| crystal | space group | system | functional | energy of substitution [eV] |
|---|---|---|---|---|
| SrBeF4 | P21/c | Cu substituting for Be, 1 in 8 | DFT (PBEsol) | 6.36 |